{"compound": "hexagonal WCu3La4O12", "space_group": "No. 194", "method": "r2SCAN+U", "density ρ [g/cm³]": 6.20, "energy relative to competing phases [meV atom⁻¹]": 28}
{"compound": "triclinic Al7C", "space_group": "No. 2", "method": "r²SCAN", "magnetic moment [μB per atom]": 0.00}
{"compound": "Tl2RaGeTe4", "space_group": "P21/c", "method": "HSE06", "theoretical bandgap [eV]": 1.53}
{"compound": "MnPd2F6", "space_group": "P42/mnm", "method": "r2SCAN+U", "density ρ [g/cm³]": 5.13, "energy relative to competing phases [meV atom⁻¹]": 12}
{"compound": "triclinic IrBi8O15", "space_group": "No. 1", "method": "HSE06", "theoretical lowest direct bandgap [eV]": 1.28}
{"compound": "triclinic GeSiS", "space_group": "No. 2", "method": "r2SCAN+rVV10", "E_f [eV per atom]": -0.34}
{"compound": "tetragonal Mn4ZnS5", "space_group": "No. 119", "method": "r²SCAN", "magnetic moment [μB per atom]": 0.00}
{"compound": "tetragonal PtCuAgS2", "space_group": "No. 139", "method": "r2SCAN+rVV10", "E_f [eV per atom]": -0.07}